PbSc<sub>7</sub>In<sub>7</sub>ZrF<sub>48</sub> in P1, no. 1
functional: r2SCAN0
total magnetic moment per atom: 0.0 Bohr magnetons per atom

Mg11Zn4ScS16 in I4/mmm
functional: PBEsol
formation energy from the elements: -1.3 eV per atom

MgSc2HfTe6 in I41/amd
functional: r2SCAN+rVV10
total magnetic moment per atom: 0.0 Bohr magnetons per atom

Li<sub>3</sub>CuAl<sub>2</sub>O<sub>4</sub>F<sub>2</sub> in P6<sub>3</sub>/mmc, no. 194
functional: HSE06
computed electronic band gap: 4.1 eV

TaMoN<sub>2</sub> in P-6m2, no. 187, (10-10) slab
functional: r2SCAN
γ<sub>surf</sub>: 2.0 J/m²

Mg<sub>2</sub>CoGa<sub>2</sub> in I4/mmm, no. 139
functional: r2SCAN
average volume per atom: 16 Å3/atom

CaLaN<sub>3</sub> in Cmcm, no. 63
functional: r2SCAN
average volume per atom: 16 Å3/atom

MnP-type RhGe, (011) slab
functional: r2SCAN
remark: on (011), nearest to Rh
E<sub>ads</sub>(dissociated CH<sub>4</sub>, adjacent fragments, r2SCAN): 1.02 eV

Th<sub>5</sub>Ag<sub>2</sub>Bi in I4/mcm, no. 140
functional: r2SCAN
formation energy from the elements: -0.1 eV per atom

Nb<sub>3</sub>Au in P4/mmm, no. 123, (001) slab
functional: r2SCAN
remark: on the Nb side of (001), with the saddle 0.46 eV below the gas
activation barrier E<sub>a</sub> for dissociative adsorption of H<sub>2</sub>O(g) calculated with the r2SCAN functional: 0.00 eV

Sr<sub>3</sub>AlO<sub>4</sub>F in I4/mcm, no. 140, face: (0 0 1)
functional: r2SCAN, with faces that a learned potential relaxed and DFT didn't
E<sub>form</sub> of a 5 nm particle from MLFF-relaxed slabs not re-relaxed in DFT: -3.231 eV per atom

Cs<sub>3</sub>Rb<sub>2</sub>AgP<sub>2</sub> in P6<sub>3</sub>/mmc, no. 194
functional: HSE06
computed E<sub>g</sub>^dir: 1.14 eV
computed E<sub>g</sub>^SOC: 0.79 eV